First-principles data

Calculations on HCOO* on Rh(111) (simulation cell of 1.01 nm² in the surface plane) with RPBE//rev-vdW-DF2 (remark: at best metastable in rev-vdW-DF2; a forced packing, past saturation) yield a coverage-dependent average formation energy per adsorbate, θ = 10.9 nm⁻², relative to H2O, CH4 and H2 in the gas phase of 3.39 eV and a coverage-dependent average formation energy per adsorbate, θ = 11.9 nm⁻², relative to H2O, CH4 and H2 in the gas phase of 3.83 eV. With RPBE//rev-vdW-DF2, we obtain for CH2CHCH2* on Mo(111) (simulation cell of 1.2 nm² in the surface plane) an average formation energy per adsorbate with respect to CH4 and H2 gases, 5.8 adsorbates/nm² of 3.55 eV. With RPBE//rev-vdW-DF2, we obtain for CH3O adsorbed on Al/Co-terminated CoAl(110) (simulation cell of 0.91 nm² in the surface plane) (remark: not checked against measurements; the surface itself rearranges; the program warned about an electronic state) a coverage-dependent average formation energy per adsorbate, θ = 12.1 nm⁻², relative to CH4, H2O and H2 in the gas phase of 1.80 eV. Calculations on fluorine adatom layer on the NiAl(110) surface exposing both aluminum and nickel (simulation cell of 0.94 nm² in the surface plane) with RPBE//rev-vdW-DF2 (remark: not checked against measurements; the surface itself rearranges; at best metastable in rev-vdW-DF2; may be far too high, as forms that rebuild the surface were set aside) yield an average formation energy per adsorbate with respect to F2 gas, 16.0 adsorbates/nm² of -3.42 eV.